Task: estimate the r²SCAN result for a Ga atom (with a share of the trapped electrons; neighbours O at 1.94, 1.97, 2.01 and 2.02 Å; nearest metal In at 2.77 Å; 4.69 Å from the defect) at interstitial H (charge -1; as a hydroxyl; nearest metals In at 2.6 Å, In at 2.6 Å, Zn at 2.7 Å, In at 2.8 Å and In at 2.8 Å) in a-InGaZnO (In:Ga:Zn = 4:1:1) (remark: a learned potential made the glass; metals trap two of the electrons, and in HSE06 such forms are almost never as stable as charge +1).
Answer: gain ΔN_s in sphere-integrated s-state occupation, referenced to the same atom in the defect-free system 0.06

Q: What does r²SCAN give for an In atom (with a share of the trapped electrons; neighbours O at 2.15, 2.17, 2.18, 2.22 and 2.31 Å; nearest metal Ga at 2.84 Å; 2.53 Å from the defect) at an O vacancy holding one H (charge -1; as H on metal; the missing O was bonded to 1 In and 2 Ga; nearest metals Ga at 1.6 Å, Ga at 2.2 Å, In at 2.5 Å, Ga at 2.7 Å and Ga at 3.5 Å) in a-InGaZnO (In:Ga:Zn = 2:3:1) (remark: a learned potential made the glass; it may ionize in a larger cell; metals trap two of the electrons, and in HSE06 such forms are almost never as stable as charge +1)?
A: The gain ΔN_s in sphere-integrated s-state occupation, referenced to the same atom in the defect-free system is 0.06.

Q: What does r²SCAN give for an In atom (with a share of the trapped electrons; neighbours O at 2.16, 2.25, 2.30 and 2.39 Å; nearest metal In at 3.04 Å; 5.12 Å from the defect) at an O vacancy holding one H (charge -1; as H on metal; the missing O was bonded to 1 In, 1 Ga and 1 Zn; nearest metals Ga at 1.8 Å, Zn at 2.1 Å, In at 2.3 Å, Zn at 2.9 Å and Zn at 3.2 Å) in InGaZnO4 in a low-density amorphous state at 5.24 g/cm³ (remark: a learned potential made the glass; it may ionize in a larger cell; metals trap two of the electrons, and in HSE06 such forms are almost never as stable as charge +1)?
A: The gain ΔN_s in sphere-integrated s-state occupation, referenced to the same atom in the defect-free system is 0.18.

Q: What does r²SCAN give for an In atom (with a share of the trapped electrons; neighbours O at 2.07, 2.22 and 2.39 Å; nearest metal Zn at 2.75 Å; 1.7 Å from the defect) at an O vacancy (charge 0; the missing O was bonded to 1 In, 2 Ga and 1 Zn; nearest metals In at 1.7 Å, Ga at 2.0 Å, Zn at 2.1 Å, Ga at 2.2 Å and In at 3.7 Å) in amorphous In-Ga-Zn oxide (In:Ga:Zn = 3:1:2) (remark: a learned potential made the glass; it may ionize in a larger cell)?
A: The gain ΔN_s in sphere-integrated s-state occupation, referenced to the same atom in the defect-free system is 0.23.

Task: estimate the r²SCAN result for a Zn atom (with a share of the trapped electrons; neighbours O at 1.92, 1.96 and 2.33 Å; nearest metal In at 2.61 Å; 2.41 Å from the defect) at interstitial H (charge -1; as a hydroxyl; nearest metals Zn at 2.4 Å, In at 2.7 Å, In at 2.8 Å, Ga at 2.9 Å and In at 3.1 Å) in a-InGaZnO (In:Ga:Zn = 2:2:1) (remark: a learned potential made the glass; metals trap two of the electrons, and in HSE06 such forms are almost never as stable as charge +1).
Answer: gain ΔN_s in sphere-integrated s-state occupation, referenced to the same atom in the defect-free system 0.05

Q: What does r²SCAN give for a Zn atom (with a share of the trapped electrons; neighbours O at 1.94 and 2.04 Å; nearest metal Zn at 2.33 Å; 2.61 Å from the defect) at interstitial H (charge -1; as a hydroxyl; nearest metals Zn at 2.4 Å, Zn at 2.5 Å, Zn at 2.6 Å, Zn at 2.8 Å and Ga at 2.8 Å) in amorphous gallium-zinc oxide (2:1 Ga:Zn) (remark: a learned potential made the glass; metals trap two of the electrons, and in HSE06 such forms are almost never as stable as charge +1; includes a lasting rearrangement of the glass)?
A: The gain ΔN_s in sphere-integrated s-state occupation, referenced to the same atom in the defect-free system is 0.13.

Task: estimate the r²SCAN result for an In atom (with a share of the trapped electrons; neighbours O at 2.12, 2.23, 2.29 and 2.51 Å; H at 2.33 Å; nearest metal In at 2.98 Å; 2.1 Å from the defect) at an O vacancy holding one H (charge -1; as H on metal; the missing O was bonded to 2 In and 1 Zn; nearest metals Zn at 1.8 Å, In at 2.1 Å, In at 2.3 Å, In at 3.3 Å and In at 3.4 Å) in amorphous In-Ga-Zn oxide (In:Ga:Zn = 2:1:3) (remark: a learned potential made the glass; metals trap two of the electrons, and in HSE06 such forms are almost never as stable as charge +1; includes a lasting rearrangement of the glass).
Answer: gain ΔN_s in sphere-integrated s-state occupation, referenced to the same atom in the defect-free system 0.14

Q: What does r²SCAN give for a Ga atom (with a share of the trapped electrons; neighbours O at 1.85, 1.88 and 1.98 Å; nearest metal Ga at 2.40 Å; 5.26 Å from the defect) at interstitial H (charge -1; as a hydroxyl; nearest metals Zn at 2.6 Å, In at 2.6 Å, In at 2.7 Å, Ga at 3.0 Å and Ga at 3.1 Å) in a-InGaZnO (In:Ga:Zn = 1:3:2) (remark: a learned potential made the glass; metals trap two of the electrons, and in HSE06 such forms are almost never as stable as charge +1)?
A: The gain ΔN_s in sphere-integrated s-state occupation, referenced to the same atom in the defect-free system is 0.11.

Task: estimate the r²SCAN result for an In atom (with a share of the trapped electrons; neighbours O at 2.10, 2.10, 2.11 and 2.11 Å; nearest metal Zn at 2.95 Å; 2.48 Å from the defect) at an O vacancy (charge 0; the missing O was bonded to 2 In and 2 Zn; nearest metals In at 1.7 Å, Zn at 2.3 Å, In at 2.5 Å, Zn at 2.6 Å and Zn at 3.1 Å) in amorphous indium-zinc oxide (1:3 In:Zn) (remark: a learned potential made the glass; it may ionize in a larger cell; includes a lasting rearrangement of the glass).
Answer: gain ΔN_s in sphere-integrated s-state occupation, referenced to the same atom in the defect-free system 0.06

Task: estimate the r²SCAN result for an In atom (with a share of the trapped electrons; neighbours O at 2.08, 2.12, 2.25 and 2.31 Å; nearest metal In at 2.93 Å; 2.76 Å from the defect) at interstitial H (charge -1; as a hydroxyl; nearest metals Zn at 2.4 Å, Ga at 2.5 Å, Ga at 2.6 Å, In at 2.8 Å and Ga at 2.8 Å) in a-InGaZnO (In:Ga:Zn = 2:1:2) (remark: a learned potential made the glass; the structure isn't a minimum in HSE06; it may ionize in a larger cell; metals trap two of the electrons, and in HSE06 such forms are almost never as stable as charge +1; includes a lasting rearrangement of the glass).
Answer: gain ΔN_s in sphere-integrated s-state occupation, referenced to the same atom in the defect-free system 0.11

Q: What does r²SCAN give for a Zn atom (with a share of the trapped electrons; neighbours O at 1.94, 2.02 and 2.49 Å; nearest metal Zn at 2.49 Å; 4.71 Å from the defect) at an O vacancy holding one H (charge -1; as H on metal; the missing O was bonded to 1 In and 2 Zn; nearest metals Zn at 1.8 Å, In at 2.1 Å, Zn at 2.8 Å, Zn at 2.8 Å and Zn at 3.0 Å) in amorphous In-Ga-Zn oxide (In:Ga:Zn = 1:3:6) (remark: a learned potential made the glass; it may ionize in a larger cell; metals trap two of the electrons, and in HSE06 such forms are almost never as stable as charge +1)?
A: The gain ΔN_s in sphere-integrated s-state occupation, referenced to the same atom in the defect-free system is 0.10.

Task: estimate the r²SCAN result for a Ga atom (with a share of the trapped electrons; neighbours O at 1.84, 1.89 and 1.95 Å; nearest metal Zn at 2.37 Å; 2.61 Å from the defect) at an O vacancy holding one H (charge -1; as H on metal; the missing O was bonded to 3 In and 1 Ga; nearest metals In at 1.8 Å, In at 2.4 Å, Ga at 2.6 Å, In at 3.5 Å and In at 3.6 Å) in amorphous In-Ga-Zn oxide (In:Ga:Zn = 2:1:1) (remark: a learned potential made the glass; it may ionize in a larger cell; metals trap two of the electrons, and in HSE06 such forms are almost never as stable as charge +1; includes a lasting rearrangement of the glass).
Answer: gain ΔN_s in sphere-integrated s-state occupation, referenced to the same atom in the defect-free system 0.10

Task: estimate the r²SCAN result for a Ga atom (with a share of the trapped electrons; neighbours O at 1.83, 1.89 and 1.90 Å; nearest metal Zn at 2.60 Å; 1.55 Å from the defect) at an O vacancy (charge 0; the missing O was bonded to 1 Ga and 2 Zn; nearest metals Ga at 1.6 Å, Zn at 1.6 Å, Zn at 1.7 Å, Zn at 3.2 Å and Ga at 3.3 Å) in amorphous gallium-zinc oxide (1:5 Ga:Zn) (remark: a learned potential made the glass).
Answer: gain ΔN_s in sphere-integrated s-state occupation, referenced to the same atom in the defect-free system 0.05

Task: estimate the r²SCAN result for a Ga atom (with a share of the trapped electrons; neighbours O at 1.86, 1.87 and 1.93 Å; nearest metal Ga at 2.39 Å; 2.81 Å from the defect) at interstitial H (charge -1; as a hydroxyl; nearest metals Ga at 2.5 Å, Ga at 2.5 Å, Ga at 2.8 Å, Ga at 3.0 Å and Ga at 3.0 Å) in Ga2O3 (amorphous) (remark: a learned potential made the glass; metals trap two of the electrons, and in HSE06 such forms are almost never as stable as charge +1; includes a lasting rearrangement of the glass).
Answer: gain ΔN_s in sphere-integrated s-state occupation, referenced to the same atom in the defect-free system 0.12

Q: What does r²SCAN give for a Ga atom (with a share of the trapped electrons; neighbours O at 1.94 and 1.94 Å; H at 1.76 Å; nearest metal In at 2.77 Å; 1.76 Å from the defect) at an O vacancy holding one H (charge -1; as H on metal; the missing O was bonded to 3 In and 1 Ga; nearest metals In at 2.1 Å, Ga at 2.2 Å, In at 2.5 Å, In at 2.7 Å and In at 3.7 Å) in amorphous indium-gallium oxide (3:1 In:Ga) (remark: a learned potential made the glass; it may ionize in a larger cell; metals trap two of the electrons, and in HSE06 such forms are almost never as stable as charge +1)?
A: The gain ΔN_s in sphere-integrated s-state occupation, referenced to the same atom in the defect-free system is 0.17.

Task: estimate the r²SCAN result for an In atom (with a share of the trapped electrons; neighbours O at 2.15, 2.22, 2.26, 2.27 and 2.30 Å; nearest metal In at 2.81 Å; 2.7 Å from the defect) at interstitial H (charge -1; as a hydroxyl; nearest metals Zn at 2.3 Å, Ga at 2.5 Å, In at 2.7 Å, In at 2.7 Å and In at 2.7 Å) in amorphous In-Ga-Zn oxide (In:Ga:Zn = 3:2:1) (remark: a learned potential made the glass; it may ionize in a larger cell; metals trap two of the electrons, and in HSE06 such forms are almost never as stable as charge +1; includes a lasting rearrangement of the glass).
Answer: gain ΔN_s in sphere-integrated s-state occupation, referenced to the same atom in the defect-free system 0.08

Task: estimate the r²SCAN result for a Ga atom (with a share of the trapped electrons; neighbours O at 1.84, 1.89 and 1.98 Å; nearest metal Zn at 2.45 Å; 2.1 Å from the defect) at an O vacancy (charge 0; the missing O was bonded to 1 In, 1 Ga and 2 Zn; nearest metals Zn at 1.8 Å, Ga at 2.1 Å, In at 2.5 Å, Zn at 2.6 Å and Zn at 2.9 Å) in amorphous In-Ga-Zn oxide (In:Ga:Zn = 1:1:2) (remark: a learned potential made the glass).
Answer: gain ΔN_s in sphere-integrated s-state occupation, referenced to the same atom in the defect-free system 0.11

Task: estimate the r²SCAN result for an In atom (with a share of the trapped electrons; neighbours O at 2.01, 2.15 and 2.17 Å; nearest metal In at 2.73 Å; 5.79 Å from the defect) at interstitial H (charge -1; as a hydroxyl; nearest metals In at 2.6 Å, In at 2.7 Å, In at 2.8 Å, In at 2.9 Å and In at 3.0 Å) in amorphous In2O3 (remark: a learned potential made the glass; metals trap two of the electrons, and in HSE06 such forms are almost never as stable as charge +1; includes a lasting rearrangement of the glass).
Answer: gain ΔN_s in sphere-integrated s-state occupation, referenced to the same atom in the defect-free system 0.14

Q: What does r²SCAN give for an In atom (with a share of the trapped electrons; neighbours O at 2.06, 2.23, 2.24 and 2.26 Å; nearest metal Zn at 2.73 Å; 4.39 Å from the defect) at interstitial H (charge -1; as a hydroxyl; nearest metals Zn at 2.4 Å, Zn at 2.5 Å, In at 2.5 Å, In at 2.6 Å and In at 2.7 Å) in amorphous indium-zinc oxide (1:1 In:Zn) (remark: a learned potential made the glass; it may ionize in a larger cell; metals trap two of the electrons, and in HSE06 such forms are almost never as stable as charge +1; includes a lasting rearrangement of the glass)?
A: The gain ΔN_s in sphere-integrated s-state occupation, referenced to the same atom in the defect-free system is 0.10.

Task: estimate the r²SCAN result for an In atom (with a share of the trapped electrons; neighbours O at 2.10, 2.20, 2.23 and 2.45 Å; nearest metal In at 2.93 Å; 1.74 Å from the defect) at an O vacancy holding one H (charge -1; as H on metal; the missing O was bonded to 3 In; nearest metals In at 1.7 Å, In at 1.9 Å, In at 2.4 Å, Ga at 3.4 Å and In at 3.4 Å) in amorphous indium-gallium oxide (1:1 In:Ga) (remark: a learned potential made the glass; metals trap two of the electrons, and in HSE06 such forms are almost never as stable as charge +1).
Answer: gain ΔN_s in sphere-integrated s-state occupation, referenced to the same atom in the defect-free system 0.09

Task: estimate the r²SCAN result for a Zn atom (with a share of the trapped electrons; neighbours O at 1.94, 2.11 and 2.11 Å; nearest metal Ga at 2.46 Å; 4.82 Å from the defect) at interstitial H (charge -1; as a hydroxyl; nearest metals In at 2.3 Å, In at 2.5 Å, Zn at 2.5 Å, In at 2.6 Å and In at 2.8 Å) in amorphous In-Ga-Zn oxide (In:Ga:Zn = 4:2:3) (remark: a learned potential made the glass; metals trap two of the electrons, and in HSE06 such forms are almost never as stable as charge +1).
Answer: gain ΔN_s in sphere-integrated s-state occupation, referenced to the same atom in the defect-free system 0.07